GGA-PBEsol predicts that ordered InP0.5As0.5 (P-4m2, #115) has a heat of formation of -0.19 eV/atom.
HSE06@PBE predicts that ordered Hg0.5Zn0.5S (P63mc, #186) has a theoretical bandgap energy of 1.43 eV.